Computed values

We ran DFT-PBEsol on ordered Ta0.5Nb0.5P2 in #8 and found that its cell volume per atom is 16 Å³ per atom.

When an I atom occupying a Se lattice site (site 5 of 7) in ordered TaWSe3.5Te0.5 in #156 (1 in every 21 substituted) is calculated with optB88-vdW, the density of states within about 0.4 eV of the Fermi energy is 0.418 states/eV per atom.

When an isolated sheet of PbCdTe2 is calculated with DFT-PBE, the a is 4.585 angstrom and the distance between the outermost atomic planes is 5.525 angstrom.

We ran LAK on RuNiSi2 in #31 (remark: doubtful: the gap is so narrow that the bands may be crossed or inverted) and found that its computed VBM–CBM gap is 0.1 eV.